Calculated properties

cubic ordered RuGa0.5Al0.5 [Fm-3m]; DFT-PBEsol; DOS near EF (about ±0.2 eV): 0.824 states/eV per atom; avg. Fermi velocity vF: 5.071 10⁵ m/s; GH: 111.1 GPa; E_Hill: 286.4 GPa; c11: 336.4 GPa; c12: 171.0 GPa
tetragonal MgTaAu2 [I4/mmm], using the MgTaIr2 cell parameters; DFT-r2SCAN; ab-plane electron-phonon resistivity at 300 K: 20.77 μΩ cm; phonon contribution to the c-axis resistivity at 300 K: 33.93 μΩ cm; dimensionless electron–phonon coupling λel-ph: 0.570; electronic MFP λe (T = 300 K): 4.950 nm
Ti2Pt2Pd2InAl [P-4m2]; DFT-PBEsol (remark: without LO-TO splitting); highest-frequency Γ mode without LO–TO splitting: 308 cm⁻¹
cubic NaK3TiS4 [P-43m], using the NaAg3TiS4 cell parameters; LAK; calculated smallest valence-to-conduction band gap at the same k-point: 1.894 eV